At the GGA-PBE level, cobalt monotelluride [P63/mmc] (-1.5% biaxial strain in the (0001) plane) shows a density of states at the Fermi level of 0.815 states/eV per atom, a ΔE vs. the undeformed cell of 5.258 meV per atom and a half-trace of the in-plane stress tensor (compression negative) of -3.296 GPa.

At the SCAN level, IrPd3 intermetallic [P-6m2] (at 2 GPa) shows a density of states at the Fermi level of 1.657 states/eV per atom.

According to r²SCAN, Ni2AgSn intermetallic [Fm-3m] (+2.4% biaxial strain in the (111) plane, other dimensions held) has a density of states at the Fermi level of 0.568 states/eV per atom, a mean Fermi velocity ⟨v_F⟩ of 6.297 10⁵ m/s, a ΔE vs. the undeformed cell of 16.72 meV per atom and a half-trace of the in-plane stress tensor (compression negative) of 7.234 GPa.

According to GGA-PBEsol, TaIrAl2 intermetallic [I-4m2] (-1.2% uniaxial strain along [110]) has a density of states at the Fermi level of 0.562 states/eV per atom, a mean Fermi velocity ⟨v_F⟩ of 3.531 10⁵ m/s, a ΔE vs. the undeformed cell of 1.861 meV per atom and a uniaxial tensile stress (negative in compression) of -3.245 GPa.

According to AM05, Zr4In2BO [P-3m1] has a density of states at the Fermi level of 0.462 states/eV per atom.

At the DFT-LDA level, zinc-blende SnGe (at 6 GPa) shows a density of states at the Fermi level of 0.006 states/eV per atom.

According to r²SCAN, CuGaTi2S6 (copper gallium titanium sulfide) [P4/mmm] (remark: doubtful) has a density of states at the Fermi level of 0.423 states/eV per atom.

According to GGA-PBE, TaGeSi [I4mm] (-2% uniaxial strain along [110]) has a density of states at the Fermi level of 0.281 states/eV per atom, a mean Fermi velocity ⟨v_F⟩ of 7.644 10⁵ m/s, a ΔE vs. the undeformed cell of 7.382 meV per atom and a uniaxial tensile stress (negative in compression) of -7.538 GPa.

At the DFT-LDA level, Mn4N [Pm-3m] shows a density of states at the Fermi level of 1.029 states/eV per atom, a spin polarisation of the electronic states near the Fermi level of 61.41 % and a max. atomic spin moment m_s of 2.681 μB. In the lab, it shows an ordered moment of 0.9 μB (perovskite type, for Mn, Mn(f) site, antiparallel to Mn(e)).

According to LDA (VWN), YNbC2 (yttrium niobium carbide) [R-3m] has a density of states at the Fermi level of 0.175 states/eV per atom and a mean Fermi velocity ⟨v_F⟩ of 5.088 10⁵ m/s.

According to GGA-PBEsol, PtNiSi (platinum nickel silicide) [P63/mmc] (at 5 GPa) has a density of states at the Fermi level of 0.522 states/eV per atom.

According to GGA-PBEsol, PdNiGe2 [P4mm] has a density of states at the Fermi level of 0.293 states/eV per atom and a mean Fermi velocity ⟨v_F⟩ of 6.563 10⁵ m/s.

According to PBE+D4, CaZn5 intermetallic [F-43m] (remark: doubtful) has a density of states at the Fermi level of 0.371 states/eV per atom.

According to r²SCAN, NbSiC2 [P63mc] (at 8 GPa) has a density of states at the Fermi level of 0.380 states/eV per atom.

According to DFT-LDA, ZrNbN2 (zirconium niobium nitride) [I41/amd] has a density of states at the Fermi level of 0.413 states/eV per atom and an E − E(P3m1) of -498.3 meV per atom.

According to GGA-PBE, MnP-type palladium monosilicide has a density of states at the Fermi level of 0.230 states/eV per atom.

According to r²SCAN, ZrWC2 (zirconium tungsten carbide) [P4/mmm] has a density of states at the Fermi level of 0.350 states/eV per atom and a mean Fermi velocity ⟨v_F⟩ of 7.720 10⁵ m/s.

At the GGA-PBEsol level, molybdenum monophosphide [P63/mmc] (+3% biaxial strain in the (0001) plane, other dimensions held) shows a density of states at the Fermi level of 0.449 states/eV per atom, a mean Fermi velocity ⟨v_F⟩ of 5.701 10⁵ m/s, a ΔE vs. the undeformed cell of 36.26 meV per atom and a half-trace of the in-plane stress tensor (compression negative) of 12.70 GPa.

At the GGA-PBEsol level, Ru3PtRh2 intermetallic [P3m1] shows a density of states at the Fermi level of 1.158 states/eV per atom.

At the GGA-PBE level, HfTa2 intermetallic [Fd-3m] (remark: doubtful) shows a density of states at the Fermi level of 2.364 states/eV per atom.

At the LAK level, La2FeAlO6 (lanthanum iron aluminum oxide) [P4/mmm] shows a density of states at the Fermi level of 0.057 states/eV per atom, a spin polarisation of the electronic states near the Fermi level of -17.49 % and a max. atomic spin moment m_s of 3.988 μB.

At the PBE+D4 level, AlB2-type MgB2 [P6/mmm] (+4.5% uniaxial strain along [1-100], other dimensions held) shows a density of states at the Fermi level of 0.233 states/eV per atom, a mean Fermi velocity ⟨v_F⟩ of 8.456 10⁵ m/s, a ΔE vs. the undeformed cell of 24.31 meV per atom and a uniaxial tensile stress (negative in compression) of 17.81 GPa.

At the GGA-PBEsol level, cadmium germanium nitride [P3m1] (+1% biaxial strain in the (10-10) plane) shows a density of states at the Fermi level of 0.120 states/eV per atom, a ΔE vs. the undeformed cell of 1.948 meV per atom and a half-trace of the in-plane stress tensor (compression negative) of 2.359 GPa.

At the GGA-PBE level, NbTa [Cmmm] (on the lattice of NbW) shows a density of states at the Fermi level of 1.287 states/eV per atom, a mean Fermi velocity ⟨v_F⟩ of 5.765 10⁵ m/s, a modulus of rigidity (Hill average) of 62.70 GPa, a Hill Young's modulus E_H of 172.8 GPa, a Hill-averaged Poisson ratio of 0.379 and a polycrystalline longitudinal elastic wave velocity v_l of 4.889 km s⁻¹.